{"formula": "AgBiCrMoO₈", "sg": "I4̄, no. 82", "xc": "PBE", "ΔH_mix relative to AgBiCr₂O₈ (I4̄) and AgBiMo₂O₈ (I4̄) [meV/atom]": -3.792}